DFT results

When CaPd3P2 in C2/m is calculated with r2SCAN, the average QTAIM atomic volume of Ca is 13.1 Å3, the average QTAIM atomic volume of Pd is 17.1 Å3 and the average QTAIM atomic volume of P is 17.6 Å3.

When Sr14Sn3As12 in R3 is calculated with r2SCAN+rVV10, the average QTAIM atomic volume of Sr is 20.4 Å3, the average QTAIM atomic volume of Sn is 26.6 Å3 and the average QTAIM atomic volume of As is 40.3 Å3.

We ran r2SCAN on FeRh3Sb8 in P2/m and found that its average QTAIM atomic volume of Fe is 13.7 Å3, its average QTAIM atomic volume of Rh is 19.0 Å3 and its average QTAIM atomic volume of Sb is 24.5 Å3.

We ran r2SCAN+rVV10 on Ac6CdSi2S14 in P3 and found that its average QTAIM atomic volume of Cd is 16.6 Å3, its average QTAIM atomic volume of Ac is 24.0 Å3, its average QTAIM atomic volume of Si is 5.5 Å3 and its average QTAIM atomic volume of S is 29.3 Å3.

When CrNiRh2 in I4/mmm is calculated with r2SCAN, the average QTAIM atomic volume of Cr is 9.7 Å3, the average QTAIM atomic volume of Ni is 11.0 Å3 and the average QTAIM atomic volume of Rh is 15.3 Å3.

When Sr5PtIn2 in Pbam is calculated with r2SCAN, the average QTAIM atomic volume of Sr is 24.9 Å3, the average QTAIM atomic volume of Pt is 49.3 Å3 and the average QTAIM atomic volume of In is 64.0 Å3.

We ran r2SCAN+rVV10 on MnCl6F2 in C2/m and found that its average QTAIM atomic volume of Mn is 8.5 Å3, its average QTAIM atomic volume of Cl is 24.8 Å3 and its average QTAIM atomic volume of F is 14.3 Å3.

We ran r2SCAN+rVV10 on Ag2TcBr6 in R-3 and found that its average QTAIM atomic volume of Ag is 20.6 Å3, its average QTAIM atomic volume of Tc is 13.9 Å3 and its average QTAIM atomic volume of Br is 30.8 Å3.

When Sr5Ru2N7 in P-1 is calculated with r2SCAN, the average QTAIM atomic volume of Sr is 18.1 Å3, the average QTAIM atomic volume of Ru is 13.9 Å3 and the average QTAIM atomic volume of N is 17.7 Å3.

We ran r2SCAN on Lu3Y5O12 in P1 and found that its average QTAIM atomic volume of Lu is 12.5 Å3, its average QTAIM atomic volume of Y is 12.8 Å3 and its average QTAIM atomic volume of O is 15.8 Å3.

When Ag3AuZn2 in C2/m is calculated with r2SCAN, the average QTAIM atomic volume of Ag is 17.5 Å3, the average QTAIM atomic volume of Au is 20.1 Å3 and the average QTAIM atomic volume of Zn is 13.6 Å3.

When Zr6PtGe2 in P-62m is calculated with r2SCAN, the average QTAIM atomic volume of Zr is 17.3 Å3, the average QTAIM atomic volume of Pt is 27.6 Å3 and the average QTAIM atomic volume of Ge is 26.0 Å3.

We ran r2SCAN on Ti8Ge2C3N3 in P-3m1 and found that its average QTAIM atomic volume of Ti is 8.5 Å3, its average QTAIM atomic volume of Ge is 21.1 Å3, its average QTAIM atomic volume of C is 12.5 Å3 and its average QTAIM atomic volume of N is 11.6 Å3.

When RbVBr3 in P63/mmc is calculated with r2SCAN+U+rVV10, the average QTAIM atomic volume of Rb is 29.3 Å3, the average QTAIM atomic volume of V is 11.7 Å3 and the average QTAIM atomic volume of Br is 35.6 Å3.

When La5Co6 in Cmmm is calculated with r2SCAN, the average QTAIM atomic volume of La is 26.0 Å3 and the average QTAIM atomic volume of Co is 21.1 Å3.

We ran r2SCAN on CaLaIr4Si4 in P4/mmm and found that its average QTAIM atomic volume of Ca is 12.5 Å3, its average QTAIM atomic volume of La is 19.8 Å3, its average QTAIM atomic volume of Ir is 22.1 Å3 and its average QTAIM atomic volume of Si is 12.8 Å3.

We ran r2SCAN on AcHF4 in Cmcm and found that its average QTAIM atomic volume of Ac is 20.6 Å3, its average QTAIM atomic volume of H is 0.9 Å3 and its average QTAIM atomic volume of F is 16.2 Å3.

When AgIn4Sn in Fddd is calculated with r2SCAN, the average QTAIM atomic volume of Ag is 22.5 Å3, the average QTAIM atomic volume of In is 24.8 Å3 and the average QTAIM atomic volume of Sn is 27.9 Å3.

We ran r2SCAN on Zr3Pd4Ge2Si2 in Immm and found that its average QTAIM atomic volume of Zr is 14.5 Å3, its average QTAIM atomic volume of Pd is 17.8 Å3, its average QTAIM atomic volume of Ge is 20.2 Å3 and its average QTAIM atomic volume of Si is 13.4 Å3.

When C8H8N2O2 in P-1 is calculated with r2SCAN+rVV10, the average QTAIM atomic volume of C is 9.8 Å3, the average QTAIM atomic volume of H is 5.9 Å3, the average QTAIM atomic volume of O is 15.4 Å3 and the average QTAIM atomic volume of N is 7.9 Å3.

When Pd5HgAs in P4/mmm is calculated with r2SCAN, the average QTAIM atomic volume of Pd is 16.5 Å3, the average QTAIM atomic volume of Hg is 17.8 Å3 and the average QTAIM atomic volume of As is 13.9 Å3.

When CaInP in P4/nmm is calculated with r2SCAN+rVV10, the average QTAIM atomic volume of Ca is 14.2 Å3, the average QTAIM atomic volume of In is 28.3 Å3 and the average QTAIM atomic volume of P is 33.7 Å3.

When C11H12Cl2 in P-1 is calculated with r2SCAN+rVV10, the average QTAIM atomic volume of C is 9.9 Å3, the average QTAIM atomic volume of H is 6.5 Å3 and the average QTAIM atomic volume of Cl is 28.4 Å3.

We ran r2SCAN on ZrNb5C5 in C2/m and found that its average QTAIM atomic volume of Zr is 10.6 Å3, its average QTAIM atomic volume of Nb is 13.2 Å3 and its average QTAIM atomic volume of C is 12.1 Å3.

When Ti8PdSn2 in C2/m is calculated with r2SCAN, the average QTAIM atomic volume of Ti is 14.5 Å3, the average QTAIM atomic volume of Pd is 23.5 Å3 and the average QTAIM atomic volume of Sn is 27.5 Å3.

We ran r2SCAN+U on CaVSi2O6 in C2/c and found that its average QTAIM atomic volume of Ca is 11.7 Å3, its average QTAIM atomic volume of V is 9.8 Å3, its average QTAIM atomic volume of Si is 2.8 Å3 and its average QTAIM atomic volume of O is 14.3 Å3.

When TaNb2B6 in P6/mmm is calculated with r2SCAN, the average QTAIM atomic volume of Ta is 11.4 Å3, the average QTAIM atomic volume of Nb is 11.3 Å3 and the average QTAIM atomic volume of B is 8.1 Å3.

When MgPd4Cu3 in P4/mmm is calculated with r2SCAN, the average QTAIM atomic volume of Mg is 5.1 Å3, the average QTAIM atomic volume of Pd is 17.5 Å3 and the average QTAIM atomic volume of Cu is 11.5 Å3.

When Rh2O3 in Pbcn is calculated with r2SCAN, the average QTAIM atomic volume of Rh is 11.7 Å3 and the average QTAIM atomic volume of O is 9.1 Å3.

When MgPd6In8 in R-3 is calculated with r2SCAN, the average QTAIM atomic volume of Mg is 6.2 Å3, the average QTAIM atomic volume of Pd is 21.1 Å3 and the average QTAIM atomic volume of In is 20.4 Å3.

We ran r2SCAN on FeH3 in Pm-3m and found that its average QTAIM atomic volume of Fe is 8.8 Å3 and its average QTAIM atomic volume of H is 3.4 Å3.

When AgPd2AuF8 in P-1 is calculated with r2SCAN+rVV10, the average QTAIM atomic volume of Ag is 15.9 Å3, the average QTAIM atomic volume of Pd is 15.9 Å3, the average QTAIM atomic volume of Au is 18.3 Å3 and the average QTAIM atomic volume of F is 12.5 Å3.